Computed values

- amorphous InGaZnO4 of low density (5.24 g/cm³), O atom (of a hydroxyl; neighbours Ga at 1.95 Å (which has 5 O), In at 2.28 Å (6 O); H at 0.964 Å; 0.96 Å from the defect) at interstitial H (charge -1; as a hydroxyl; nearest metals Ga at 2.4 Å, Zn at 2.8 Å, In at 2.9 Å, Ga at 3.0 Å and Ga at 3.2 Å): r²SCAN (remark: such values missed their lab check; a learned potential made the glass; it may ionize in a larger cell; metals trap two of the electrons, and in HSE06 such forms are almost never as stable as charge +1; includes a lasting rearrangement of the glass) ¹⁷O quadrupolar coupling constant C_Q -7.10 MHz, asymmetry parameter of the nuclear quadrupole interaction 0.80